a single Zn adatom on Mo(110); RPBE (remark: the same calculation in r2SCAN+rVV10 missed its lab check on barriers); minimum activation energy for surface diffusion by hopping: 0.182 eV
SiGe (F-43m) with In on 6.25% of the Ge sites (1.5×10²¹ cm⁻³), ordered alloy, periodic array of neutral dopants, at the undoped r2SCAN lattice, no spin-orbit coupling; TASK on r2SCAN geometries (remark: not checked against measurements); shift caused by doping in the lowest of the levels split from the top of the valence band: -1.082 eV; VBM spectral weight (lowest split component): 9 %; ΔE on doping of the 2nd-lowest split VBM level: 0.286 eV; second-lowest-sublevel spectral weight of the split valence band edge E_v: 88 %
rutile SnO2 (P42/mnm), Fe on Sn's site, charge +1, spin 3/2, about D2h symmetry, nucleus: Sn with 6 O at 2.05 to 2.15 Å, 3.72 Å from the atom with the most spin, mean of 4 alike; r2SCAN on HSE06 geometries (remark: the ground state is unsure; the isotropic part lacks core polarization); ¹¹⁹Sn isotropic hyperfine parameter: -14.4 MHz; ¹¹⁹Sn dipolar hyperfine coupling T (A∥ = a_iso + 2T): -0.73 MHz
reaction of adsorbed Ta(NH2)I2 with adsorbed H to form adsorbed Ta(NH2)I and HI on the N-terminated (10-11) surface of ε-TaN; rev-vdW-DF2 (remark: this method missed its lab check; a much lower path may exist; no saddle, and the path may rise further); maximum energy along the proposed reaction path, relative to the separately adsorbed reactants: 2.91 eV
polar orthorhombic (Pca21) ZrO2 with Lu on 6.25% of the cation sites and Ta on 6.25% of the cation sites, stress-free, one quasi-random Zr28Lu2Ta2O64 cell; DFT (PBEsol); average clamped static dielectric constant: 26.4; ε_aa(0) at fixed strain, a being the long axis: 22.8; static dielectric tensor component ε_22 at constant strain: 29.2; ε_c at fixed strain (static, polar axis): 27.2
the reaction Ti(N(CH3)2)(NH3)* → Ti(N(CH3)2)(NH2)* + H* on N/Ti-terminated TiN(100); RPBE//rev-vdW-DF2 (remark: this method puts whole depositions too far uphill); ΔE_rxn (species adsorbed separately): -0.69 eV
clean W(110) + 4.7 Cl/nm², recoil ejection of WCl from the surface, kick along the outward normal to the group WCl as a whole with ligands that it shared with its neighbours, which has 10 W-W, 1 W-Cl and 2 Cl-W bonds to the surface and whose W lies 1.83 Å below the highest atom, 0.85 nm² cell at 0 K, one trajectory after a recoil of 13.84 eV; r2SCAN molecular dynamics; atomic-sphere magnetic moment of the WCl group at t = 158.89 fs: 3.68 Bohr magnetons; atomic-sphere magnetic moment of the WCl group at t = 201.78 fs: 3.85 Bohr magnetons; atomic-sphere magnetic moment of the WCl group at t = 255.19 fs: 3.91 Bohr magnetons
β-Si3N4 (P63/m), vacancy of N, on the N site with 3 Si neighbours at a mean 1.73 Å, net spin 1 μB at charge +2 and 0 μB at charge +1; HSE06 hybrid DFT (remark: one charge is never the lowest (negative U); from an extrapolated curve; such barriers missed their lab check, and real ones can be far lower); Marcus hole-capture barrier, q = +1: 0.33 eV
Nd-doped wurtzite GaN with Nd on 25% of cation sites, fully relaxed, single Ga36Nd12N48 SQS; r2SCAN+rVV10 (remark: not checked against measurements); static dielectric constant perpendicular to c at fixed strain: 12.65; static dielectric constant along c at fixed strain: 14.82
threefold-coordinated Ge atom with one dangling bond and three Ge neighbours, near the interface between Al2O3 and Ge(001), 0.7 Å into the Ge from interface 1, the upper (001) face of Ge against Al2O3, total charge +1, reaction: Ge-H → bare Ge + H in a nearby bond; HSE06 hybrid DFT (remark: one path at one site in one model; the bonds that change differ from those named; an end point may not be fully relaxed; the path dips below its start; not checked against measurements); energy of the initial state relative to the neutral passivated site alone and a hole at the valence edge of Ge: 0.50 eV
amorphous SiO2 with 4.1 OH/nm², tetrakis(dimethylamido)hafnium adsorbed on a full inhibitor layer of methanesulfonic acid (bound by MeSO3H + OH* → CH3SO3* + H2O; 3.4 per nm²), 1.45 nm² of surface per supercell; r2SCAN+rVV10 (remark: not checked against measurements; one patch of a glass that a learned potential made; the adsorbed precursor has a lower state, perhaps behind a barrier; the slab has a lower form); energy change on adsorption of the intact molecule (negative if bound): -0.90 eV
Σ75 (7-51)[11-2] symmetric tilt grain boundary in diamond-cubic C; HSE06 hybrid DFT (remark: not checked against measurements); work of separation into two free surfaces: 9.18 J/m^2
osmium monosilicide (Pm-3m), antisite osmium on the silicon sublattice (OsSi); PBEsol + dilute-defect thermodynamics (remark: not checked against measurements; uses lower magnetic states in which it wasn't relaxed); apparent activation energy of defect formation at 300 °C in the perfectly stoichiometric compound: 3.97 eV; Arrhenius formation energy at 300 °C in Os-rich material (0.2 at.% excess Os): 1.58 eV; Arrhenius formation energy at 300 °C in Si-rich material (0.2 at.% excess Si): 6.35 eV
Cr single atom on free-standing 1H-phase MoS2 monolayer with one Nb dopant occupying one Mo site; r2SCAN+rVV10 (remark: not checked against measurements; assumes that the spin changes freely); through-plane migration barrier across the sheet from the landing site: 4.22 eV
amorphous InGaZnO4 (cooled at 3 K/ps), Ga atom (bonded to 4 O at 1.81 to 1.85 Å), defect-free, quenched sample 1; LAK on r2SCAN geometries (remark: such values missed their lab check; a learned potential made the glass); nuclear quadrupole coupling constant C_Q of ⁷¹Ga: -9.3 MHz
bare Rh(111), Zn atom (in C2H5Zn; bonded to C, and to 3 Rh of the surface) of reacted ZnEt2 (split into C2H5Zn (on Rh) and C2H5 (on Rh)), coverage 1.01 per nm²; r2SCAN ΔSCF on r2SCAN+rVV10 geometries (remark: not checked against measurements; other products may be lower); core-level Zn 2p3/2 binding-energy shift (relative to Zn bonded to 2 C in gaseous ZnEt2, after adding the adsorbate-free surface's work function): -2.54 eV; initial-state part of the Zn 2p3/2 shift (relative to Zn bonded to 2 C in gaseous ZnEt2, after adding the adsorbate-free surface's work function): 0.55 eV; final-state (screening) part of the Zn 2p3/2 shift (relative to Zn bonded to 2 C in gaseous ZnEt2, after adding the adsorbate-free surface's work function): -3.09 eV
gas-phase fragmentation of TiH⁺ to H⁺ and neutral Ti; ωB97M-V//ωB97X-D3(BJ) (remark: not checked against measurements; a ground state's spin is unsure); ΔE of dissociation at 0 K: 9.22 eV
cobalt disilicide (Fm-3m), molybdenum at the cobalt position (MoCo); optB86b-vdW on r2SCAN geometries (remark: not checked against measurements); solution energy of Mo relative to bulk Mo and bulk Co: 2.73 eV
H-covered Si(110), reaction SiHCl(g) + H* → SiH2Cl* (insertion in a surface bond) at a surface Si atom, slab model with a 1.25 nm² lateral cell; transition-state theory on rev-vdW-DF2//r2SCAN+rVV10 (remark: not checked against measurements); log10 of the surface reaction rate constant in s⁻¹, starting from the adsorbed state, at 1000 °C: 11.8
the reaction TaCp(CO)4* → TaCp(CO)3* + CO* on Al-terminated Al3Ta(110) precovered with 17.2 Al per nm², 1.86 nm² cell; harmonic transition-state theory on r2SCAN+rVV10//rev-vdW-DF2 (remark: the same calculation in rev-vdW-DF2 missed its lab check on clean surfaces' barriers; may be too fast, as any rise to the separated fragments isn't counted); base-10 logarithm of the forward reaction rate constant in s⁻¹ at 200 °C: 4.0; base-10 logarithm of the forward reaction rate constant in s⁻¹ at 300 °C: 5.6; base-10 logarithm of the forward reaction rate constant in s⁻¹ at 400 °C: 6.7; base-10 logarithm of the reactive sticking coefficient at 300 °C: -7.5
Ni(CO)4 adsorbed on Ni(111); RPBE//rev-vdW-DF2 (remark: the same calculation in rev-vdW-DF2 missed its lab check; some starts fell apart, so it may be short-lived); adsorption energy E_ads (negative = bound): -1.13 eV; formation energy ΔE_f with respect to solid nickel and gaseous CH4, H2O and H2: 7.09 eV
clean Cu(100) surface after uptake of 3.9 O atoms/nm², periodic surface cell, 1.01 nm² in area; r2SCAN+rVV10; mean net atomic charge (Bader) before modification, surface Cu that gains 1 added O neighbors: -0.02 e; q_Cu from Bader analysis, averaged over surface Cu with 1 bonded added O, after modification: 0.25 e; avg. Cu-Cu back bond length, surface before modification, intact bonds, surface Cu with 1 added O: 2.499 Å; mean bond distance from surface Cu carrying 1 added O to its back-bonded Cu neighbors, intact bonds, after modification: 2.521 Å
clean α-Al2O3(0001), reaction Al* + CH3SH(g) → Al(SCH3)* + H* (on O) at a top Al atom (originally bonded to 3 O), periodic surface cell, 1.37 nm² in area; rev-vdW-DF2//r2SCAN+rVV10 (remark: not checked against measurements); reaction energy of the ligand's uptake: -1.42 eV
gaseous SiF2(NCO), name: difluoro(isocyanato)silicon; B2GP-PLYP-D3(BJ)//ωB97X-D3(BJ) (remark: not checked against measurements); vertical IP: 9.77 eV; adiabatic IP: 8.25 eV; vertical electron affinity (VEA): 1.60 eV; adiabatic electron affinity: 2.50 eV; anion vertical detachment energy: 3.41 eV
Re(0001) with 3.8 Cl per nm² on its terrace, etch step *ReCl4 + *Cl → ReCl5(g) (the Re is an adatom, and takes Cl from the terrace), 1.05 nm² cell; RPBE//r2SCAN+rVV10 (remark: not checked against measurements; a higher saddle may lie on the way); activation barrier: 0.36 eV; reverse barrier from the adsorbed products: 0.19 eV
2H-tungsten diselenide, tin at the tungsten position (SnW); r2SCAN+rVV10 with HSE06 band edges; highest thermodynamically stable charge state: 1 e; minimum stable charge state: -2 e
interstitial N at the (111) twin boundary in NiSi with the MnP structure, areal solute density 1/1.14 nm⁻²; RPBE (remark: not checked against measurements); E_seg at the most stable site, relative to a bulk NiSi interstitial site (negative = bound): -0.95 eV
Ca5Ag3 (I4/mcm), r2SCAN-relaxed structure; r2SCAN meta-GGA; a-axis ρ₀λ figure of merit in the constant-mean-free-path approximation: 19.9 ×10⁻¹⁶ Ω m²; ρ₀λ product along c (constant mean free path approximation): 23.2 ×10⁻¹⁶ Ω m²; ρ×λ figure of merit (constant mean free path, from the isotropic average of the conductivity tensor): 20.9 ×10⁻¹⁶ Ω m²
fluorinated monoclinic HfO2(001) with 7.6 × 10¹⁴ bridging F atoms/cm², Cl atom (bonded to Mo) of intact adsorbed MoO2Cl2, surface concentration Γ = 0.95 nm⁻²; HSE06 ΔSCF on r2SCAN+rVV10 geometries (remark: its lab check passed, but had no case like this; one of several forms of this termination; the surface is metastable, as it has a lower form; partly dissociated, with a bond stretched by over 18%); binding energy E_b of the chlorine 2p3/2 level with respect to the vacuum level of the surface without adsorbates (calibrated to one measured line): 205.06 eV
Y,Ti-codoped polar orthorhombic (Pca2_1) HfO2 with Y on 12.5% and Ti on 6.25% of the cation sites and compensating vacancies on 3.12% of the O sites, unstressed, one Hf26Y4Ti2O62 special quasi-random structure, single-domain, long axis labelled 1, positive 3 along the polarization relative to the fluorite parent phase; HSE06 hybrid DFT (remark: not checked against measurements; the polar phase is strongly distorted); elastic tensor component C11: 356 GPa; elastic tensor component C22: 400 GPa; elastic tensor component C33: 405 GPa; elastic tensor component C23: 129 GPa; elastic tensor component C13: 105 GPa; elastic tensor component C12: 137 GPa
rock salt GaN with Mg on 8.33% of the cation sites and O on 8.33% of the anion sites, stress-free, one quasi-random Ga44Mg4N44O4 cell; r2SCAN+rVV10; O effective coordination number: 5.9; mean bond length at O sites: 2.141 Å
loss of one H atom from adsorbed NH2 to the surface, forming NH* and H*, on Al-terminated RuAl(100); r2SCAN+rVV10//rev-vdW-DF2 (remark: the same calculation in rev-vdW-DF2 missed its lab check); activation energy (E_a) relative to the adsorbed reactant state: 1.58 eV